Simulation summary

compound; case; theory; remark; barrier for the forward reaction [eV]; reverse activation energy [eV]
C_3≡Si• defect near the interface of SiO2 on the polar faces of 4H-SiC; 0.8 Å into the 4H-SiC from interface 1, the Si face, (0001), of 4H-SiC against SiO2, total charge 0, reaction: Si• + H2S → Si-SH + H; HISS; "one path at one site in one model; more than one step, with one saddle converged; not checked against measurements"; 1.70; 0.11